Relaxed structures from a DFT study of the reaction In-O-H* + Zr(NMe2)4 → In-O-Zr(NMe2)3* + HNMe2 (next cycle's ligand exchange; following O-H* + InMe3 → O-InMe2* + CH4 and then O-InMe2* + H2O → O-InMe(OH)* + CH4 and then O-InMe(OH)* + H2O → O-In(OH)2* + CH4; the grafted In is bonded to one O and one OH of the surface) on α-cristobalite SiO2(101) with 4.9 single silanols per nm²

They can include metastable forms, forms that only their symmetry keeps from distorting, and reference structures, such as a clean host or a free molecule. Many lattices were held, and may come from another functional. Learned potentials proposed many of the starting structures, and made any amorphous part.

A slab (8 C, 41 H, 1 In, 4 N, 66 O, 32 Si and 1 Zr atoms), relaxed in r2SCAN+rVV10 with the first 40 atoms held:
153
Lattice="12.8567 0 0 -2.0524 12.6918 0 0 0 27.5" pbc="T T F"
H 7.08 2.814 6
H 3.353 5.987 6
H -0.375 9.16 6
H 8.755 12.333 6
H 1.73 0.184 6.474
H 10.859 3.357 6.474
H 7.132 6.53 6.474
H 3.405 9.703 6.474
O 5.86 1.102 7.332
O 2.133 4.275 7.332
O 11.262 7.448 7.332
O 7.535 10.621 7.332
Si 6.589 2.542 7.355
Si 2.862 5.715 7.355
Si -0.866 8.888 7.355
Si 8.264 12.061 7.355
Si 2.254 0.294 7.843
O 9.266 0.518 7.774
Si 11.383 3.467 7.843
O 5.539 3.691 7.774
Si 7.656 6.64 7.843
O 1.812 6.864 7.774
Si 3.929 9.813 7.843
O 10.942 10.037 7.774
O 0 2.816 7.898
O 9.129 5.989 7.898
O 5.402 9.162 7.898
O 1.675 12.335 7.898
Si 5.232 0.017 8.345
O 2.383 1.84 8.29
Si 1.505 3.19 8.345
O 11.512 5.013 8.29
Si 10.634 6.363 8.345
O 7.785 8.186 8.29
Si 6.907 9.536 8.345
O 4.058 11.358 8.29
O 7.806 2.577 8.414
O 4.078 5.75 8.414
O 0.351 8.923 8.414
O 9.48 12.096 8.414
Si 9.109 1.721 8.849
Si 10.777 11.238 8.85
O 10.41 2.677 8.868
Si 5.376 4.894 8.857
O 6.683 5.844 8.867
Si 1.649 8.064 8.854
O 2.954 9.018 8.867
O -0.774 12.191 8.867
O 5.249 0.637 9.844
O 1.538 3.84 9.818
O 10.639 7.003 9.83
O 6.964 10.159 9.828
O 8.936 1.138 10.349
O 1.438 7.478 10.344
O 10.54 10.664 10.337
O 5.174 4.335 10.363
O 0.122 2.139 11.223
O 5.523 8.443 11.217
Si 4.593 0.371 11.296
Si 0.877 3.572 11.257
O 9.228 5.324 11.259
Si 9.996 6.754 11.288
Si 6.303 9.857 11.26
O 1.772 11.648 11.269
O -0.161 4.756 11.607
O 5.259 11.063 11.569
O 3.608 1.586 11.687
O 8.977 7.95 11.662
Si 9.443 1.343 11.874
Si 5.672 4.527 11.895
Si 1.938 7.672 11.873
Si 11.086 10.844 11.851
O -0.315 10.175 11.985
O 10.915 0.743 12.128
O 7.141 3.889 12.094
O 3.41 7.038 12.07
O -1.615 12.407 12.24
O 9.511 2.899 12.283
O 5.785 6.077 12.324
O 2.068 9.229 12.272
O 5.796 0.366 12.412
Si 12.471 1.096 12.362
O 2.042 3.602 12.378
Si 8.678 4.285 12.381
O 11.174 6.758 12.397
Si 4.94 7.457 12.382
O 7.435 9.917 12.409
Si 1.197 10.597 12.388
Si 5.089 12.21 12.675
O 8.404 0.503 12.806
Si 3.351 2.752 12.789
Si -0.371 5.885 12.753
O 0.906 6.875 12.838
Si 8.786 9.096 12.802
O 10.046 10.102 12.84
O 4.648 3.717 12.859
O -0.15 1.781 13.827
O 5.188 8.197 13.792
O 1.304 11.243 13.838
O 8.817 4.945 13.855
H 0.767 1.754 14.144
O 4.825 11.45 14.139
O 2.975 2.125 14.239
O -0.687 5.163 14.179
H 9.704 5.177 14.158
H 5.279 10.595 14.24
H -0.426 4.237 14.258
O 8.635 8.475 14.288
H 7.853 7.933 14.439
H 4.471 8.522 14.418
H 7.405 2.489 14.53
H 5.639 1.162 14.613
H 3.642 1.528 14.643
In 2.761 11.226 15.231
O 5.09 0.726 15.278
O 3.6 9.345 15.443
H 6.145 4.439 15.514
H 7.973 1.219 15.643
C 7.749 2.292 15.564
H 8.701 2.834 15.674
H 3.104 8.776 16.039
H 2.673 0.318 16.369
C 6.523 4.119 16.5
N 6.772 2.695 16.554
H 7.444 4.694 16.683
H 3.47 2.799 16.887
H 5.122 10.92 17.024
H 0.092 11.438 16.982
N 2.188 11.843 17.214
C 0.779 12.277 17.165
Zr 5.66 1.131 17.338
H 5.788 4.405 17.258
H 6.722 11.645 17.251
C 5.748 11.47 17.737
C 3.415 2.907 17.981
H 2.549 0.05 18.119
N 7.176 0.011 18.154
H 3.506 3.983 18.196
H 1.639 10.019 18.179
H 2.406 2.588 18.287
H 3.353 10.476 18.329
C 2.336 10.865 18.293
H 9.005 0.975 18.642
N 4.454 2.136 18.633
H 5.931 10.796 18.59
C 8.013 0.76 19.072
H 7.556 1.729 19.315
H 2.119 11.335 19.263
H 8.164 0.219 20.019
C 4.467 2.293 20.067
H 4.634 3.341 20.363
H 5.261 1.686 20.511
H 3.513 1.975 20.518

A slab (8 C, 41 H, 1 In, 4 N, 66 O, 32 Si and 1 Zr atoms), relaxed in r2SCAN+rVV10 with the first 40 atoms held:
153
Lattice="12.8567 0 0 -2.0524 12.6918 0 0 0 27.5" pbc="T T F"
H 7.08 2.814 6
H 3.353 5.987 6
H -0.375 9.16 6
H 8.755 12.333 6
H 1.73 0.184 6.474
H 10.859 3.357 6.474
H 7.132 6.53 6.474
H 3.405 9.703 6.474
O 5.86 1.102 7.332
O 2.133 4.275 7.332
O 11.262 7.448 7.332
O 7.535 10.621 7.332
Si 6.589 2.542 7.355
Si 2.862 5.715 7.355
Si -0.866 8.888 7.355
Si 8.264 12.061 7.355
Si 2.254 0.294 7.843
O 9.266 0.518 7.774
Si 11.383 3.467 7.843
O 5.539 3.691 7.774
Si 7.656 6.64 7.843
O 1.812 6.864 7.774
Si 3.929 9.813 7.843
O 10.942 10.037 7.774
O 0 2.816 7.898
O 9.129 5.989 7.898
O 5.402 9.162 7.898
O 1.675 12.335 7.898
Si 5.232 0.017 8.345
O 2.383 1.84 8.29
Si 1.505 3.19 8.345
O 11.512 5.013 8.29
Si 10.634 6.363 8.345
O 7.785 8.186 8.29
Si 6.907 9.536 8.345
O 4.058 11.358 8.29
O 7.806 2.577 8.414
O 4.078 5.75 8.414
O 0.351 8.923 8.414
O 9.48 12.096 8.414
Si 9.108 1.72 8.849
O 10.408 2.678 8.867
Si 5.378 4.895 8.853
O 6.682 5.848 8.865
Si 1.65 8.065 8.854
O 2.954 9.019 8.865
Si 10.776 11.237 8.85
O -0.775 12.19 8.867
O 5.238 0.639 9.837
O 1.544 3.825 9.828
O 10.644 7.015 9.824
O 6.955 10.167 9.825
O 8.938 1.136 10.349
O 1.451 7.474 10.343
O 10.529 10.664 10.337
O 5.196 4.329 10.356
O 0.099 2.157 11.242
O 9.185 5.378 11.246
Si 4.576 0.408 11.293
Si 0.884 3.574 11.273
Si 9.987 6.788 11.277
O 5.472 8.53 11.262
Si 6.29 9.923 11.265
O 1.737 11.694 11.307
O 3.609 1.649 11.643
O -0.143 4.778 11.602
O 8.984 7.997 11.645
O 5.298 11.169 11.566
Si 11.081 10.85 11.849
Si 9.439 1.381 11.869
Si 5.673 4.557 11.886
Si 1.942 7.695 11.873
O -0.325 10.175 11.974
O 10.896 0.757 12.148
O 7.136 3.909 12.141
O 3.41 7.061 12.1
O 9.537 2.95 12.22
O 2.07 9.257 12.241
O -1.627 12.415 12.229
O 5.808 6.12 12.265
O 5.776 0.416 12.395
Si 12.458 1.1 12.372
O 2.025 3.588 12.419
Si 8.681 4.315 12.359
O 11.156 6.758 12.395
Si 4.943 7.484 12.398
O 7.433 9.964 12.406
Si 1.179 10.611 12.401
Si -0.369 5.907 12.743
Si 5.075 12.3 12.687
O 8.371 0.625 12.839
Si 3.37 2.765 12.802
O 0.893 6.913 12.834
Si 8.772 9.128 12.796
O 4.627 3.792 12.851
O 10.044 10.117 12.852
O -0.163 1.76 13.85
O 8.864 4.938 13.85
O 5.222 8.131 13.85
O 1.25 11.196 13.876
H 9.745 5.263 14.082
O 4.842 11.517 14.135
H 0.75 1.709 14.172
O 3.098 2.102 14.246
O -0.686 5.187 14.173
H 5.283 10.657 14.219
H -0.398 4.27 14.262
O 8.573 8.484 14.269
H 7.694 8.119 14.43
H 4.516 8.572 14.424
H 3.839 1.53 14.626
H 7.032 2.307 15.056
In 2.753 11.323 15.218
O 5.047 0.735 15.315
H 6.854 4.708 15.29
O 3.642 9.443 15.393
H 5.312 3.836 15.469
H 8.92 3.626 15.848
C 6.299 3.994 15.908
N 7.01 2.701 15.998
H 3.154 8.86 15.981
H 8.927 1.925 16.39
C 8.4 2.879 16.454
H 2.698 0.179 16.645
H 3.404 2.724 16.676
H 5.488 10.999 16.66
H 6.181 4.401 16.915
Zr 5.686 1.027 17.124
H 7.022 11.779 17.1
H 0.235 11.277 17.304
N 2.321 11.771 17.338
C 0.9 12.145 17.426
H 8.396 3.207 17.496
C 6.008 11.539 17.456
C 3.488 2.964 17.743
N 7.331 0.033 17.844
H 3.583 4.059 17.824
H 2.536 2.68 18.219
H 1.971 9.901 18.295
H 3.663 10.45 18.282
H 6.12 10.843 18.303
N 4.616 2.28 18.356
C 2.627 10.782 18.367
H 0.679 12.604 18.401
H 8.983 0.953 18.808
C 7.931 0.683 18.99
H 7.406 1.62 19.231
H 2.485 11.207 19.373
C 4.719 2.593 19.763
H 7.901 0.05 19.892
H 4.905 3.666 19.933
H 5.53 2.031 20.235
H 3.79 2.339 20.298

A slab (8 C, 41 H, 1 In, 4 N, 66 O, 32 Si and 1 Zr atoms), relaxed in r2SCAN+rVV10 with the first 40 atoms held:
153
Lattice="12.8567 0 0 -2.0524 12.6918 0 0 0 27.5" pbc="T T F"
H 7.08 2.814 6
H 3.353 5.987 6
H -0.375 9.16 6
H 8.755 12.333 6
H 1.73 0.184 6.474
H 10.859 3.357 6.474
H 7.132 6.53 6.474
H 3.405 9.703 6.474
O 5.86 1.102 7.332
O 2.133 4.275 7.332
O 11.262 7.448 7.332
O 7.535 10.621 7.332
Si 6.589 2.542 7.355
Si 2.862 5.715 7.355
Si -0.866 8.888 7.355
Si 8.264 12.061 7.355
Si 2.254 0.294 7.843
O 9.266 0.518 7.774
Si 11.383 3.467 7.843
O 5.539 3.691 7.774
Si 7.656 6.64 7.843
O 1.812 6.864 7.774
Si 3.929 9.813 7.843
O 10.942 10.037 7.774
O 0 2.816 7.898
O 9.129 5.989 7.898
O 5.402 9.162 7.898
O 1.675 12.335 7.898
Si 5.232 0.017 8.345
O 2.383 1.84 8.29
Si 1.505 3.19 8.345
O 11.512 5.013 8.29
Si 10.634 6.363 8.345
O 7.785 8.186 8.29
Si 6.907 9.536 8.345
O 4.058 11.358 8.29
O 7.806 2.577 8.414
O 4.078 5.75 8.414
O 0.351 8.923 8.414
O 9.48 12.096 8.414
Si 9.109 1.72 8.853
O 10.408 2.678 8.866
Si 5.378 4.893 8.855
O 6.68 5.85 8.865
Si 1.65 8.065 8.855
O 2.955 9.018 8.865
Si 10.775 11.236 8.851
O -0.775 12.188 8.867
O 5.233 0.649 9.835
O 1.53 3.825 9.825
O 10.657 7.016 9.817
O 6.939 10.187 9.822
O 1.459 7.478 10.349
O 10.518 10.646 10.33
O 8.947 1.143 10.358
O 5.2 4.332 10.361
O 9.21 5.325 11.209
Si 9.985 6.747 11.25
O 5.473 8.51 11.196
Si 4.559 0.413 11.287
O 0.115 2.137 11.258
Si 0.879 3.567 11.275
Si 6.272 9.919 11.256
O 1.735 11.686 11.263
O -0.16 4.766 11.598
O 8.949 7.936 11.599
O 5.254 11.123 11.616
O 3.585 1.643 11.655
Si 11.063 10.817 11.846
Si 9.439 1.362 11.888
Si 5.672 4.539 11.898
Si 1.925 7.7 11.886
O -0.332 10.163 11.967
O 7.148 3.935 12.149
O 3.405 7.09 12.131
O 10.902 0.755 12.169
O -1.655 12.376 12.239
O 9.525 2.925 12.271
O 5.795 6.112 12.275
Si 4.947 7.48 12.338
O 2.049 9.259 12.264
O 5.758 0.423 12.393
Si 12.469 1.084 12.395
O 2.032 3.617 12.401
Si 8.698 4.307 12.37
O 11.147 6.765 12.373
O 7.42 9.93 12.397
Si 1.172 10.63 12.381
Si -0.39 5.899 12.732
Si 8.743 9.06 12.747
Si 5.042 12.288 12.708
O 8.37 0.571 12.827
Si 3.351 2.765 12.818
O 0.885 6.891 12.832
O 10.023 10.042 12.828
O 4.631 3.768 12.856
O 8.946 5.013 13.821
O 5.185 8.229 13.784
O 1.249 11.254 13.831
O -0.118 1.727 13.865
H 9.862 4.97 14.141
O -0.786 5.192 14.15
H 0.803 1.706 14.175
O 3.012 2.125 14.249
H 6.077 8.129 14.15
O 8.382 8.342 14.167
O 4.745 11.58 14.183
H 8.749 7.462 14.32
H -0.302 4.396 14.398
H 5.213 10.75 14.354
H -1.268 7.951 14.616
H -0.131 9.311 14.635
H 3.724 1.621 14.76
H 2.258 5.111 14.968
H 3.845 8.947 15.005
H 4.53 6.044 15.249
C -0.825 8.731 15.254
In 2.611 11.447 15.326
H 5.71 1.143 15.4
H 11.21 9.406 15.546
O 4.829 0.789 15.551
O 3.347 9.47 15.654
C 2.043 5.49 15.983
H 0.968 5.674 16.052
C 4.205 6.431 16.229
N 2.787 6.704 16.264
H 4.787 7.333 16.449
N -0.157 8.166 16.404
H -0.312 11.157 16.418
H 11.367 6.545 16.629
H 2.306 4.682 16.686
Zr 1.819 8.446 16.871
H 4.484 5.665 16.973
C -1.067 7.381 17.212
N 1.639 10.837 17.168
C 0.307 11.448 17.27
H 0.367 12.547 17.293
H 10.945 7.987 17.579
H -0.553 6.954 18.079
H 3.468 10.863 18.239
H -0.206 11.132 18.189
C 2.474 11.32 18.283
H 2.591 12.413 18.259
H 3.591 6.723 18.894
N 1.972 8.053 18.888
H 2.028 11.053 19.248
H 0.295 9.276 19.252
C 2.881 7.176 19.589
C 1.003 8.637 19.791
H 2.342 6.36 20.1
H 0.413 7.86 20.305
H 3.453 7.714 20.362
H 1.477 9.25 20.576

A slab (8 C, 41 H, 1 In, 4 N, 66 O, 32 Si and 1 Zr atoms), relaxed in r2SCAN+rVV10 with the first 40 atoms held:
153
Lattice="12.8567 0 0 -2.0524 12.6918 0 0 0 27.5" pbc="T T F"
H 7.08 2.814 6
H 3.353 5.987 6
H -0.375 9.16 6
H 8.755 12.333 6
H 1.73 0.184 6.474
H 10.859 3.357 6.474
H 7.132 6.53 6.474
H 3.405 9.703 6.474
O 5.86 1.102 7.332
O 2.133 4.275 7.332
O 11.262 7.448 7.332
O 7.535 10.621 7.332
Si 6.589 2.542 7.355
Si 2.862 5.715 7.355
Si -0.866 8.888 7.355
Si 8.264 12.061 7.355
Si 2.254 0.294 7.843
O 9.266 0.518 7.774
Si 11.383 3.467 7.843
O 5.539 3.691 7.774
Si 7.656 6.64 7.843
O 1.812 6.864 7.774
Si 3.929 9.813 7.843
O 10.942 10.037 7.774
O 0 2.816 7.898
O 9.129 5.989 7.898
O 5.402 9.162 7.898
O 1.675 12.335 7.898
Si 5.232 0.017 8.345
O 2.383 1.84 8.29
Si 1.505 3.19 8.345
O 11.512 5.013 8.29
Si 10.634 6.363 8.345
O 7.785 8.186 8.29
Si 6.907 9.536 8.345
O 4.058 11.358 8.29
O 7.806 2.577 8.414
O 4.078 5.75 8.414
O 0.351 8.923 8.414
O 9.48 12.096 8.414
Si 10.774 11.238 8.849
Si 9.107 1.718 8.853
O 10.409 2.675 8.868
Si 5.377 4.898 8.861
O 6.689 5.841 8.864
Si 1.649 8.063 8.851
O 2.952 9.019 8.867
O -0.774 12.188 8.867
O 5.253 0.639 9.841
O 1.567 3.816 9.83
O 10.633 6.993 9.833
O 6.989 10.186 9.809
O 1.441 7.457 10.337
O 10.515 10.67 10.337
O 8.927 1.136 10.354
O 5.169 4.397 10.384
O 0.114 2.127 11.217
O 5.545 8.453 11.157
Si 6.31 9.873 11.229
Si 4.597 0.382 11.295
Si 0.903 3.542 11.267
O 9.251 5.327 11.324
Si 10.012 6.756 11.301
O 1.741 11.676 11.257
O 5.266 11.08 11.52
O -0.129 4.746 11.586
O 3.643 1.622 11.68
O 9.001 7.952 11.681
Si 11.073 10.843 11.845
Si 9.413 1.333 11.887
Si 5.654 4.607 11.92
Si 1.962 7.676 11.854
O -0.33 10.169 11.945
O 10.895 0.748 12.136
O 7.114 3.938 12.108
O 3.435 7.068 12.083
O 2.051 9.238 12.226
O 9.472 2.889 12.296
O -1.634 12.403 12.25
O 5.782 0.335 12.416
Si 12.453 1.093 12.359
O 2.031 3.551 12.426
Si 8.654 4.281 12.415
O 5.781 6.147 12.395
O 11.224 6.772 12.379
Si 4.961 7.563 12.409
O 7.451 9.945 12.371
Si 1.178 10.605 12.355
Si -0.336 5.875 12.724
Si 5.075 12.181 12.671
O 8.379 0.493 12.826
Si 3.387 2.745 12.825
O 0.957 6.851 12.848
Si 8.774 9.112 12.798
O 4.615 3.803 12.871
O 10.059 10.09 12.856
O 5.112 8.423 13.742
O -0.166 1.794 13.82
O 1.256 11.192 13.827
O 8.779 4.888 13.916
H 5.107 10.375 13.998
O -0.653 5.13 14.146
O 4.826 11.322 14.081
H 0.744 1.737 14.152
H -0.503 4.174 14.154
H 9.656 5.167 14.206
O 3.093 2.108 14.277
O 8.564 8.501 14.285
H 7.675 8.158 14.441
H 2.722 6.387 14.536
H -1.204 7.873 14.637
H 4.115 8.763 14.568
H -0.138 9.295 14.591
H 3.78 1.53 14.726
H 4.603 5.062 15.169
In 2.772 11.263 15.174
C -0.704 8.633 15.25
O 3.369 9.171 15.265
H 5.782 0.99 15.365
H 4.931 6.798 15.388
O 4.915 0.601 15.517
H 2.393 4.192 15.515
N 2.887 6.27 15.538
H 1.02 5.31 15.74
C 4.321 5.96 15.729
H 11.357 9.225 15.725
C 2.065 5.126 15.987
N 0.163 8.028 16.245
H 11.788 6.343 16.553
Zr 2.139 8.279 16.603
H -0.06 10.891 16.558
H 4.493 5.78 16.792
H 2.175 5.022 17.071
C -0.57 7.137 17.126
N 1.957 10.555 17.09
C 0.627 11.105 17.378
H 0.672 12.195 17.515
H 11.519 7.676 17.702
H 4.776 8.286 17.703
H 0.101 6.642 17.839
H 3.896 10.609 17.946
C 2.883 10.968 18.155
H 2.924 12.062 18.245
H 0.213 10.67 18.3
N 2.879 7.696 18.424
C 4.304 7.907 18.618
H 4.821 6.973 18.888
H 2.575 10.554 19.127
H 4.5 8.636 19.419
H 1.184 7.069 19.506
C 2.266 7.162 19.62
H 2.668 6.168 19.874
H 2.45 7.815 20.487

A slab (8 C, 41 H, 1 In, 4 N, 66 O, 32 Si and 1 Zr atoms), relaxed in r2SCAN+rVV10 with the first 40 atoms held:
153
Lattice="12.8567 0 0 -2.0524 12.6918 0 0 0 27.5" pbc="T T F"
H 7.08 2.814 6
H 3.353 5.987 6
H -0.375 9.16 6
H 8.755 12.333 6
H 1.73 0.184 6.474
H 10.859 3.357 6.474
H 7.132 6.53 6.474
H 3.405 9.703 6.474
O 5.86 1.102 7.332
O 2.133 4.275 7.332
O 11.262 7.448 7.332
O 7.535 10.621 7.332
Si 6.589 2.542 7.355
Si 2.862 5.715 7.355
Si -0.866 8.888 7.355
Si 8.264 12.061 7.355
Si 2.254 0.294 7.843
O 9.266 0.518 7.774
Si 11.383 3.467 7.843
O 5.539 3.691 7.774
Si 7.656 6.64 7.843
O 1.812 6.864 7.774
Si 3.929 9.813 7.843
O 10.942 10.037 7.774
O 0 2.816 7.898
O 9.129 5.989 7.898
O 5.402 9.162 7.898
O 1.675 12.335 7.898
Si 5.232 0.017 8.345
O 2.383 1.84 8.29
Si 1.505 3.19 8.345
O 11.512 5.013 8.29
Si 10.634 6.363 8.345
O 7.785 8.186 8.29
Si 6.907 9.536 8.345
O 4.058 11.358 8.29
O 7.806 2.577 8.414
O 4.078 5.75 8.414
O 0.351 8.923 8.414
O 9.48 12.096 8.414
Si 10.774 11.238 8.849
Si 9.107 1.718 8.853
O 10.409 2.675 8.868
Si 5.377 4.899 8.862
O 6.689 5.84 8.864
Si 1.649 8.063 8.851
O 2.952 9.019 8.867
O -0.774 12.188 8.867
O 5.252 0.64 9.841
O 1.566 3.816 9.83
O 10.632 6.993 9.833
O 6.989 10.185 9.809
O 1.44 7.458 10.338
O 10.515 10.67 10.337
O 8.927 1.135 10.354
O 5.17 4.401 10.387
O 0.109 2.132 11.219
O 5.544 8.455 11.159
Si 6.309 9.875 11.228
Si 4.595 0.385 11.295
Si 0.901 3.545 11.267
O 9.249 5.329 11.326
Si 10.01 6.758 11.301
O 1.735 11.681 11.255
O 5.264 11.083 11.514
O -0.128 4.752 11.585
O 3.644 1.627 11.681
O 9 7.955 11.68
Si 11.07 10.844 11.845
Si 9.41 1.333 11.888
Si 5.652 4.613 11.923
Si 1.961 7.681 11.854
O -0.332 10.171 11.947
O 10.892 0.749 12.139
O 7.111 3.944 12.113
O 3.433 7.072 12.084
O 2.05 9.243 12.224
O -1.637 12.405 12.248
O 9.467 2.889 12.296
O 5.78 0.334 12.416
Si 12.45 1.095 12.361
O 2.027 3.552 12.426
Si 8.653 4.283 12.417
O 5.778 6.152 12.4
O 11.222 6.775 12.379
Si 4.959 7.569 12.413
O 7.449 9.949 12.37
Si 1.175 10.608 12.354
Si -0.336 5.88 12.724
Si 5.072 12.18 12.669
O 8.375 0.493 12.826
Si 3.385 2.75 12.826
O 0.954 6.858 12.849
Si 8.772 9.114 12.798
O 4.611 3.81 12.873
O 10.056 10.092 12.857
O 5.106 8.431 13.744
O -0.166 1.793 13.822
O 1.255 11.197 13.826
O 8.784 4.889 13.918
H 5.097 10.366 13.988
O -0.653 5.135 14.147
O 4.823 11.316 14.075
H 0.744 1.738 14.153
H -0.503 4.179 14.155
H 9.661 5.17 14.205
O 3.092 2.113 14.278
O 8.558 8.502 14.284
H 7.665 8.169 14.44
H 2.72 6.409 14.56
H 4.102 8.772 14.583
H -0.168 9.3 14.585
H 3.783 1.538 14.726
H -1.222 7.87 14.655
H 4.595 5.082 15.196
In 2.773 11.276 15.168
C -0.725 8.642 15.256
O 3.364 9.18 15.276
H 5.788 1.003 15.352
H 4.924 6.815 15.427
O 4.923 0.613 15.509
H 2.385 4.212 15.532
N 2.879 6.29 15.563
H 1.01 5.329 15.748
H 11.333 9.233 15.728
C 4.311 5.977 15.761
C 2.053 5.145 16.003
N 0.154 8.056 16.251
H -0.064 10.911 16.539
H 11.792 6.367 16.593
Zr 2.126 8.302 16.618
H 4.478 5.79 16.824
H 2.154 5.04 17.087
N 1.951 10.585 17.086
C -0.564 7.172 17.152
C 0.619 11.138 17.359
H 0.662 12.23 17.479
H 11.529 7.711 17.733
H 4.746 8.297 17.703
H 0.12 6.688 17.86
H 3.883 10.651 17.956
C 2.869 11.016 18.151
H 2.912 12.112 18.221
H 0.2 10.717 18.286
N 2.851 7.734 18.45
C 4.279 7.934 18.628
H 4.79 7 18.906
H 2.553 10.621 19.127
H 4.489 8.673 19.417
H 1.16 7.149 19.561
C 2.244 7.232 19.664
H 2.637 6.239 19.935
H 2.444 7.902 20.514

A slab (8 C, 41 H, 1 In, 4 N, 66 O, 32 Si and 1 Zr atoms), relaxed in r2SCAN+rVV10 with the first 40 atoms held:
153
Lattice="12.8567 0 0 -2.0524 12.6918 0 0 0 27.5" pbc="T T F"
H 7.08 2.814 6
H 3.353 5.987 6
H -0.375 9.16 6
H 8.755 12.333 6
H 1.73 0.184 6.474
H 10.859 3.357 6.474
H 7.132 6.53 6.474
H 3.405 9.703 6.474
O 5.86 1.102 7.332
O 2.133 4.275 7.332
O 11.262 7.448 7.332
O 7.535 10.621 7.332
Si 6.589 2.542 7.355
Si 2.862 5.715 7.355
Si -0.866 8.888 7.355
Si 8.264 12.061 7.355
Si 2.254 0.294 7.843
O 9.266 0.518 7.774
Si 11.383 3.467 7.843
O 5.539 3.691 7.774
Si 7.656 6.64 7.843
O 1.812 6.864 7.774
Si 3.929 9.813 7.843
O 10.942 10.037 7.774
O 0 2.816 7.898
O 9.129 5.989 7.898
O 5.402 9.162 7.898
O 1.675 12.335 7.898
Si 5.232 0.017 8.345
O 2.383 1.84 8.29
Si 1.505 3.19 8.345
O 11.512 5.013 8.29
Si 10.634 6.363 8.345
O 7.785 8.186 8.29
Si 6.907 9.536 8.345
O 4.058 11.358 8.29
O 7.806 2.577 8.414
O 4.078 5.75 8.414
O 0.351 8.923 8.414
O 9.48 12.096 8.414
Si 1.648 8.066 8.845
Si 10.778 11.239 8.848
Si 9.109 1.72 8.853
O 10.408 2.678 8.866
Si 5.376 4.892 8.857
O 6.682 5.845 8.866
O 2.956 9.015 8.869
O -0.774 12.191 8.867
O 5.252 0.669 9.826
O 1.55 3.838 9.818
O 10.65 6.994 9.833
O 6.95 10.152 9.837
O 1.42 7.471 10.33
O 10.547 10.66 10.335
O 8.951 1.136 10.355
O 5.169 4.33 10.359
O 0.118 2.14 11.215
O 1.809 11.624 11.17
Si 4.592 0.372 11.273
Si 0.9 3.559 11.26
O 9.226 5.323 11.271
Si 10.01 6.741 11.29
O 5.544 8.446 11.258
Si 6.322 9.864 11.29
O -0.133 4.756 11.598
O 5.288 11.063 11.638
O 3.579 1.556 11.683
O 9 7.945 11.662
Si 1.938 7.663 11.845
Si -1.745 10.85 11.84
Si 9.449 1.346 11.884
Si 5.661 4.497 11.895
O 3.41 7.029 12.034
O -0.285 10.19 11.967
O 7.14 3.874 12.08
O 10.922 0.747 12.153
O -1.605 12.411 12.232
O 9.529 2.906 12.279
O 5.781 6.051 12.328
O 2.068 9.214 12.272
Si 1.238 10.625 12.333
O 5.788 0.378 12.38
Si 12.484 1.101 12.367
O 2.053 3.579 12.385
Si 8.669 4.273 12.379
O 11.187 6.739 12.402
Si 4.94 7.43 12.379
O 7.474 9.906 12.424
Si -0.351 5.873 12.746
Si 5.071 12.248 12.705
O 8.398 0.533 12.823
Si 3.352 2.703 12.819
O 0.916 6.883 12.842
Si 8.828 9.089 12.803
O 10.085 10.099 12.841
O 4.643 3.689 12.854
O 1.397 11.326 13.739
O -0.108 1.784 13.826
O 5.119 8.128 13.83
O 8.792 4.924 13.865
H 0.819 1.769 14.125
H -0.376 4.218 14.249
O -0.64 5.145 14.178
H 9.687 5.091 14.187
O 4.781 11.539 14.186
O 2.96 2.1 14.256
H 4.313 8.459 14.315
O 8.717 8.454 14.29
H 5.292 10.729 14.331
H 8.081 7.74 14.404
H 2.388 8.746 14.466
H 3.577 1.51 14.791
H 2.21 5.771 14.983
O 3.031 9.099 15.096
H -0.598 10.441 15.052
H 0.199 8.869 15.156
In 2.679 11.283 15.323
H 3.757 6.391 15.592
O 4.487 0.591 15.746
C -0.225 9.685 15.752
C 2.78 6.006 15.895
H 5.284 1.039 16.044
H 5.215 9.249 16.127
H 0.124 6.287 16.312
H -1.079 9.282 16.313
H 2.94 5.059 16.433
H 5.912 10.818 16.588
N 2.092 6.974 16.719
N 0.776 10.256 16.665
H -0.198 12.132 16.785
C 5.213 10.026 16.896
N 3.864 10.552 17.129
C 0.777 6.543 17.157
Zr 2.305 8.911 17.273
C 0.166 11.332 17.444
H 0.277 7.345 17.73
H 0.829 5.673 17.831
H 5.619 9.588 17.82
H 4.646 12.372 17.882
H -0.686 10.962 18.031
H 0.888 11.782 18.129
C 3.946 11.575 18.173
H 2.975 12.044 18.342
H 4.304 11.152 19.122
H 2.646 6.605 19.296
N 2.285 8.677 19.339
H 1.882 10.689 19.84
C 2.487 7.408 20.018
C 2.074 9.726 20.318
H 1.618 7.146 20.644
H 3.362 7.444 20.686
H 1.206 9.499 20.957
H 2.942 9.85 20.986
